Simulation summary

* HBr-adsorbed a-HfO2 (10.0 HBr/nm², initially bare surface), 1.20 nm² cell: r²SCAN+rVV10 (remark: a rebuilt layer, which a real surface needn't reach; one patch of a glass that a learned potential made) mean Bader charge before modification of surface O bonded to 1 H of the added atoms -1.30 e, mean QTAIM (Bader) atomic charge of surface O in the modified surface, 1 added H attached -1.32 e, initial mean bond distance to back-bonded Hf neighbours, intact bonds, for surface O that takes up 1 added H 2.085 Å, post-modification average O–Hf back-bond distance (unbroken bonds) at surface O sites with 1 added H 2.236 Å